DFT results

Task: estimate the rev-vdW-DF2 result for O-precovered Mo(110) (6.2 O per nm²) with adsorbed CHOH (1.12 nm² cell) (remark: this method missed its lab check on clean surfaces; an adsorbed state may be short-lived).
Answer: change in adsorption energy from the clean surface (positive if weaker) 0.24 eV

Q: What does r2SCAN+rVV10 give for the reaction Hf(Me2amd)* + 3 F* → Hf vacancy + HfF3(Me2amd)(g) (Me2amd = N,N'-dimethylacetamidinate) at a top Hf atom (originally bonded to 6 F) on (100)-oriented HfF4 surface (1.52 nm² cell) (remark: not checked against measurements)?
A: The desorption energy of the etch product is 4.33 eV.

Q: What does r2SCAN+rVV10//rev-vdW-DF2 give for cyclo[C(C(CH3)2)CHCHC(CH3)CHCH](ads) → cyclo[C(C(CH2)(CH3))CHCHC(CH3)CHCH](ads) + H(ads) on Ru(0001) (remark: the same calculation in rev-vdW-DF2 missed its lab check)?
A: The activation barrier from the adsorbed reactant is 0.68 eV.

Q: What does r2SCAN+rVV10 give for the reaction O-Hf(C5H5)(NMe2)2* + O3 → O-Hf(NMe2)2(C5H5O3)* (oxidant's insertion; following O-H* + HfCp(NMe2)3 → O-Hf(C5H5)(NMe2)2* + HNMe2; the grafted Hf is bonded to two O of the surface) on hydroxylated monoclinic HfO2(-111) with 2.3×10¹⁴ cm⁻² terminal and 2.3×10¹⁴ cm⁻² bridging OH groups (1.31 nm² cell) (remark: not checked against measurements)?
A: The adsorption energy before reaction (negative if bound) is -0.30 eV and the reaction energy (from the separated reactants to the product) is -1.19 eV.

Q: What does scalar-relativistic r2SCAN give for the F + Mn system (two neutral atoms in free space) (lowest electronic state found, head-on collision, by centre-of-mass energy) (remark: not checked against measurements)?
A: The distance of closest approach (at 1 eV) is 1.323 Å, the distance of closest approach (at 3 eV) is 1.275 Å, the distance of closest approach (at 10 eV) is 1.165 Å, the distance of closest approach (at 30 eV) is 0.996 Å, the distance of closest approach (at 100 eV) is 0.754 Å and the distance of closest approach (at 300 eV) is 0.564 Å.

Q: What does HSE06 on r2SCAN geometries give for an O atom (neighbours Ga at 1.90 Å (which has 4 O), Zn at 2.09 Å (4 O), In at 2.14 Å (4 O), In at 2.58 Å (6 O); 4.12 Å from the defect) at an O vacancy holding one H (charge 0; as H on metal; the missing O was bonded to 1 In, 1 Ga and 1 Zn; nearest metals Zn at 1.8 Å, In at 2.4 Å, Ga at 2.8 Å, In at 3.2 Å and Zn at 3.4 Å) in amorphous InGaZnO4 of low density (5.53 g/cm³) (remark: a learned potential made the glass; it may ionize in a larger cell; this form is never the stable one in HSE06)?
A: The net s spin on the atom (in its PAW sphere) is 0.008 electrons and the net p spin on the atom (in its PAW sphere) is 0.044 electrons.

Task: estimate the ωB97X-D3(BJ) result for the transition state of the gas-phase protolysis Mo(CH2CHCH2)Cp(CO)2 + HCOOH → Mo(CH2CHCH2)(HCOO)(CO)2 + CpH (singlet path).
Answer: H-C distance (forming bond) 1.48 Å and H-C Mayer bond order (forming bond) 0.40

Q: What does ωB97M-V//ωB97X-D3(BJ) give for the loss of Cl⁻ from AlCl2(NSi2H6) on gas-phase electron attachment to leave neutral AlCl(NSi2H6) (remark: not checked against measurements)?
A: The thermochemical threshold energy at 0 K is 1.54 eV.

Q: What does HSE06-D3(BJ)//r2SCAN+rVV10 give for the reaction O-H* + SiMe3(OEt) → O-SiMe3* + EtOH (first ligand exchange) on amorphous SiO2 surface bearing 4.1 OH groups per nm² (1.45 nm² cell) (remark: r2SCAN+rVV10 missed its lab check on barriers; one patch of a glass that a learned potential made)?
A: The activation barrier (from the adsorbed state) is 1.36 eV, the transition-state energy (relative to the separated reactants) is 0.27 eV and the reverse barrier (from the adsorbed products) is 1.51 eV.

Task: estimate the ωB97M-V without VV10//ωB97X-D3(BJ) result for gaseous PhPO3H2 (name: phenylphosphonic acid).
Answer: dipole moment 2.31 D and mean static electronic polarizability 15.1 Å³

Q: What does r2SCAN+rVV10 give for lead-doped tetragonal HfO2 (space group P42/nmc) with Pb on 9.38% of its cation sites and compensating vacancies on 4.69% of its O sites (stress-free, one quasi-random Hf29Pb3O61 cell) (remark: not checked against measurements; the tetragonal cell is distorted, and is tetragonal only on average)?
A: The Hill bulk modulus is 181 GPa and the Hill shear modulus is 52 GPa.

Q: What does RPBE//rev-vdW-DF2 give for the SiBr2CH3/W(110) adsorption system (remark: the same calculation in rev-vdW-DF2 missed its lab check; some starts fell apart, so it may be short-lived)?
A: The formation energy (against CH4(g), SiH4(g), HBr(g) and H2(g)) is -2.26 eV.